First-principles data

gaseous MoCl3(PMe3), name: trichloro(trimethylphosphine)molybdenum | ωB97X-D3(BJ) (remark: a ground state's spin is unsure) | shortest Mo-Cl distance (center to ligand) 2.312 Å | longest Mo-Cl distance (center to ligand) 2.326 Å | Mo-P distance 2.387 Å | smallest Cl-Mo-Cl angle 95 degrees | largest Cl-Mo-Cl angle 132 degrees | Cl-Mo-P angle 93 degrees
gaseous MoCl4(OH), name: tetrachloro(hydroxo)molybdenum | ωB97X-D3(BJ) | shortest Mo-Cl distance (center to ligand) 2.221 Å | longest Mo-Cl distance (center to ligand) 2.319 Å | Mo-O distance 1.824 Å | smallest Cl-Mo-Cl angle 90 degrees | largest Cl-Mo-Cl angle 176 degrees | smallest Cl-Mo-O angle 87 degrees